{"formula": "Os3WZr3", "sg": "No. 148", "case": "(10-10) facet", "xc": "r²SCAN", "surface energy [J/m2]": 2.58}
{"formula": "TiMo2B2", "sg": "P4/mbm", "case": "(110) surface", "xc": "r²SCAN", "surface energy [J/m2]": 3.42}